Simulation summary

compound  case  method  remark  core-level Al 2p3/2 binding energy (from the vacuum level of the adsorbate-free surface, calibrated to one measured line) [eV]
α-Al2O3(1-102) after hydroxylation, with 4.1 OH/nm² in terminal and 4.1 OH/nm² in bridging positions  surface Al atom (bonded to 5 O, and to Cl of the adsorbate; 1.7 Å below the adsorbate-free surface's top heavy atom; one of 2 alike) beside intact adsorbed HfCl4, areal coverage of 0.82 per square nanometer  PBEsol ΔSCF on r2SCAN+rVV10 geometries  its lab check passed, but had no case like this; its calibration, in a metal, may not carry over; a bond of the surface opens  78.73